Calculated properties

We ran transition-state theory on rev-vdW-DF2//r2SCAN+rVV10 on the reaction [C6H4S]H* + RuO4 → [C6H4S]ORuO2(OH)* at a full inhibitor layer of benzenethiol (bound by PhSH → C6H5S* + ½ H2; 5.4 per nm²) on Cu (111), bare (1.48 nm² supercell, gas pressure 10 Pa) (remark: not checked against measurements; the adsorbed precursor is ionized, so this holds only at about one per cell; with estimated vibrations) and found that its log10 of the net rate per site in s⁻¹, ignoring competing reactions (150 °C) is -1.4, its log10 of the net rate per site in s⁻¹, ignoring competing reactions (250 °C) is -1.1 and its log10 of the net rate per site in s⁻¹, ignoring competing reactions (350 °C) is -1.7.
We ran transition-state theory on optB88-vdW//r2SCAN+rVV10 on the reaction O-H* + Hf(NEtMe)4 → O-Hf(NEtMe)3* + HNEtMe (Hf(NEtMe)4 = tetrakis(ethylmethylamido)hafnium) at a full inhibitor layer of bis(dimethylamino)dimethylsilane (bound by SiMe2(NMe2)2 + H* → SiC4H12N* + C2H7N; 2.1 per nm²), less one molecule per cell, on a-SiO2 with an OH site density of 4.1 sites/nm² (1.45 nm² supercell, gas pressure 10 Pa) (remark: not checked against measurements; one patch of a glass that a learned potential made; the reference layer relaxed to a lower form; the slab has a lower form; with estimated vibrations) and found that its log10 of the net rate per site in s⁻¹, ignoring competing reactions (150 °C) is 4.1, its log10 of the net rate per site in s⁻¹, ignoring competing reactions (250 °C) is 4.1 and its log10 of the net rate per site in s⁻¹, ignoring competing reactions (350 °C) is 3.9.
We ran transition-state theory on rev-vdW-DF2//r2SCAN+rVV10 on the reaction SiH3(nBu) → SiH2(nBu)* + H* (SiH3(nBu) = butylsilane) on Ru (0001), bare (1.01 nm² supercell, gas pressure 10 Pa) (remark: this method missed its lab check on sticking probabilities; an upper limit; no saddle was found; other bonds change too) and found that its log10 of the net rate per site in s⁻¹, ignoring competing reactions (150 °C) is 4.4, its log10 of the net rate per site in s⁻¹, ignoring competing reactions (250 °C) is 4.4, its log10 of the net rate per site in s⁻¹, ignoring competing reactions (350 °C) is 4.4 and its log10 of the net rate per site in s⁻¹, ignoring competing reactions (450 °C) is 4.3.
When the reaction Mo(CO)6 → Mo(CO)5* + CO at a full inhibitor layer of methanesulfonic acid (bound by MeSO3H + NH2* → CH3SO3* + NH3; 3.4 per nm²), less one molecule per cell, on amorphous Si3N4 with 4.3 NH2 and 4.3 NH per nm² (1.16 nm² cell, gas at 10 Pa) is calculated with transition-state theory on optB88-vdW//r2SCAN+rVV10 (remark: not checked against measurements; its edge-sharing tetrahedra may be unusually reactive; one patch of a glass that a learned potential made; the slab has a lower form; with estimated vibrations), the log10 of the net rate per site in s⁻¹, ignoring competing reactions (150 °C) is -8.9, the log10 of the net rate per site in s⁻¹, ignoring competing reactions (250 °C) is -7.3 and the log10 of the net rate per site in s⁻¹, ignoring competing reactions (350 °C) is -6.2.
When the reaction OH* + Hacac → acac* + H2O (Hacac = acetylacetone (enol)) on TiN(111) with a full monolayer of O at the next-layer N lattice sites and 1/3 ML H bonded to O (0.93 nm² supercell, gas pressure 10 Pa) is calculated with transition-state theory on rev-vdW-DF2//r2SCAN+rVV10 (remark: this method missed its lab check on sticking probabilities; a higher saddle may lie on the way), the log10 of the net rate per site in s⁻¹, ignoring competing reactions (150 °C) is -26.3, the log10 of the net rate per site in s⁻¹, ignoring competing reactions (250 °C) is -21.4, the log10 of the net rate per site in s⁻¹, ignoring competing reactions (350 °C) is -18.0 and the log10 of the net rate per site in s⁻¹, ignoring competing reactions (450 °C) is -15.6.
We ran transition-state theory on rev-vdW-DF2//r2SCAN+rVV10 on the reaction butanal → C4H8O* (in which its C bonds to the surface's O) on hydroxylated m-ZrO2(-111) surface (4.5 bridging OH/nm²) (1.33 nm² supercell, gas pressure 10 Pa) (remark: this method missed its lab check on sticking probabilities; a higher saddle may lie on the way; includes a rearrangement of the surface; no saddle was found; the product can fall back, so it assumes a further step that takes 1 s) and found that its log10 of the net rate per site in s⁻¹, ignoring competing reactions (150 °C) is -1.7, its log10 of the net rate per site in s⁻¹, ignoring competing reactions (250 °C) is -4.2, its log10 of the net rate per site in s⁻¹, ignoring competing reactions (350 °C) is -5.8 and its log10 of the net rate per site in s⁻¹, ignoring competing reactions (450 °C) is -7.0.
We ran transition-state theory on HSE06-D3(BJ)//r2SCAN+rVV10 on the reaction Mo(NtBu)2(NMe2)* + H2 → MoH(NtBu)2* + HNMe2 on amorphous Al2O3 with 7.2 OH per nm², carrying the product of O-H* + Mo(NtBu)2(NMe2)2 → O-Mo(NtBu)2(NMe2)* + HNMe2 (2.22 nm² cell, gas at 10 Pa) (remark: not checked against measurements; one patch of a glass that a learned potential made; the precursor's own reaction is doubtful; the slab has a lower form) and found that its log10 of the net rate per site in s⁻¹, ignoring competing reactions (150 °C) is -15.0, its log10 of the net rate per site in s⁻¹, ignoring competing reactions (250 °C) is -11.6, its log10 of the net rate per site in s⁻¹, ignoring competing reactions (350 °C) is -9.4 and its log10 of the net rate per site in s⁻¹, ignoring competing reactions (450 °C) is -7.7.
We ran transition-state theory on r2SCAN+rVV10 on the reaction C4H12NOSi* + H* → C4H13NOSi at a full inhibitor layer of bis(dimethylamino)dimethylsilane (bound by SiMe2(NMe2)2 + H* → SiC4H12N* + C2H7N; 1.4 per nm²) on Cu2O(100) surface bearing 5.6 bridging OH groups per nm², representing the native oxide of copper (1.43 nm² surface unit cell) (remark: this method missed its lab check on layers' densities and losses; a higher saddle may lie on the way; its electronic state is in doubt; the saddle may be that of another motion) and found that its log10 of the net rate per site in s⁻¹, ignoring competing reactions (150 °C) is -21.8, its log10 of the net rate per site in s⁻¹, ignoring competing reactions (250 °C) is -13.9, its log10 of the net rate per site in s⁻¹, ignoring competing reactions (350 °C) is -8.6 and its log10 of the net rate per site in s⁻¹, ignoring competing reactions (450 °C) is -4.8.